V5Ru2Fe (space group I4/mmm, No. 139) / MACE-MPA-0 (machine-learned potential) / ΔEf -0.26 eV atom⁻¹